Simulation summary

Calculations on a Ru atom (bonded to H and 6 C, and to 3 Ru of the surface) of intact adsorbed RuCp2 on clean Ru(0001) (coverage 0.99 × 10¹⁴ cm⁻²) with RPBE ΔSCF on r2SCAN+rVV10 geometries (remark: not checked against measurements; partly dissociated, with a bond stretched by over 18%; less sure for a transition metal in a compound) yield a core-level Ru 3d5/2 binding-energy shift (relative to Ru bonded to 10 C in gaseous RuCp2, after adding the adsorbate-free surface's work function) of -0.91 eV.